Computed values

LiCd₂InS₄ (space group I-42m) | SCAN (remark: doubtful: it includes the strain energy of another functional's geometry) | E_f: -1.0 eV per atom
stannite-type Cu₂HgSnTe₄ | r²SCAN+SOC (remark: doubtful: it includes the strain energy of another functional's geometry) | E_f: -0.2 eV per atom
Mg8SeSTe6 (space group Pm) | PET-OMat-S (machine-learned potential) | E_f: -1.0 eV per atom
NbCu₃ (space group Pm-3m) | rVV10 | E_f: 0.3 eV per atom
Fe2NiSi (space group F-43m) | RPA@PBEsol (remark: doubtful: it includes the strain energy of another functional's geometry) | E_f: -0.2 eV per atom
NaMg₂AlS₄ (space group I-42m) | DFT (r2SCAN) | E_f: -1.5 eV per atom
Li₂InBiTe₄ (space group P2/m) | r²SCAN+D3(BJ)+SOC | E_f: -0.6 eV per atom
In₂BAlSb₂P₂ (space group P1) | r²SCAN+rVV10 (remark: doubtful: it includes the strain energy of another functional's geometry) | E_f: -0.2 eV per atom
Cr₂MoFe₆Si₃ (space group Immm) | DFT-PBEsol | E_f: -0.3 eV per atom
In₂Al₂PAs₃ (space group R3m) | DFT (r2SCAN) | E_f: -0.5 eV per atom
Mg2STe (space group I-42d) | MACE-MPA-0 (machine-learned potential) | E_f: -1.1 eV per atom
Cd₅ZnSe₄Te₂ (space group P3m1) | PBEsol+D3 (remark: doubtful: it includes the strain energy of another functional's geometry) | E_f: -0.4 eV per atom
Hg₄S₂SeTe (space group Cm) | DFT-PBEsol | E_f: -0.2 eV per atom
Cu2CdGeSeTe3 (space group Cm) | MACE-MPA-0 (machine-learned potential) | E_f: -0.2 eV per atom
CsRb₃Ca₄As₂Sb₂ (space group I4mm) | SevenNet-0+D3(BJ) (machine-learned potential) | E_f: -0.8 eV per atom
MgSc₂O (space group R3m) | DFT (LDA) (remark: doubtful: it includes the strain energy of another functional's geometry) | E_f: -1.7 eV per atom
Cu₂CdGeS₃Te (space group Cm) | PET-OMat-S (machine-learned potential) | E_f: -0.3 eV per atom
W₈Al₃B (space group P422) | DFT (r2SCAN) | E_f: 0.1 eV per atom
TiHfB₂ (space group Amm2) | hybrid DFT (HSE06) | E_f: -0.8 eV per atom
HgCdSSe (space group R3m) | DFT-PBEsol | E_f: -0.4 eV per atom
Ca2HfTaSb4 (space group P2/m) | MACE-MPA-0 (machine-learned potential) | E_f: -0.5 eV per atom
Pt₅In (space group P-62m) | OFR2 | E_f: -0.2 eV per atom
Ba₃NF₃ (space group Pm-3m) | PET-MAD-S 1.6 (machine-learned potential) | E_f: -2.8 eV per atom
Hf₂GaC (space group P6₃/mmc) | DFT (LDA) | E_f: -0.8 eV per atom